First-principles data

[r²SCAN with HSE06 band edges] La5Li5N12Si4 in P-4b2, P_Si center, growth conditions giving the lowest defect formation energy: ΔH_f (E_F = E_VBM + E_g/2) = -0.45 eV
[r²SCAN with HSE06 band edges] β-tungstia in Pbcn, Cl_O center, 8d site (0.22, 0.49, 0.01), growth conditions most favorable to the defect (remark: further charges may be stable): ΔH_f (E_F = E_VBM + E_g/2) = -0.42 eV
[r²SCAN with HSE06 band edges] ZnO (zinc monoxide) in P63mc, H_i center, growth conditions giving the lowest defect formation energy: ΔH_f (E_F = E_VBM + E_g/2) = 0.46 eV
[r²SCAN with HSE06 band edges] Ba5FO12V3 in P63/m, Mo_V center, growth conditions giving the lowest defect formation energy: ΔH_f (E_F = E_VBM + E_g/2) = -0.96 eV